Q: What does PBEsol on HSE06 geometries give for a vacancy of Ge next to a vacancy of O in rutile GeO2 [P42/mnm] (charge -1, spin 1/2, about Cs symmetry, nucleus: Ge with 6 O at 1.75 to 1.99 Å, 4.3 Å from the atom with the most spin)?
A: The e²qQ/h of ⁷³Ge is 24.0 MHz and the N↑ − N↓ in the atom's Voronoi cell is -0.001 electrons.

Task: estimate the r²SCAN on HSE06 geometries result for C on Si's site next to Ge on Si's site in alpha-quartz SiO2 [P3221] (charge -1, spin 1/2, about C1 symmetry, nucleus: Ge with 4 O at 1.80 to 2.00 Å, part of the defect and with the most spin) (remark: this charge is never the stable one).
Answer: e²qQ/h of ⁷³Ge 40.3 MHz and N↑ − N↓ in the atom's Voronoi cell 0.455 electrons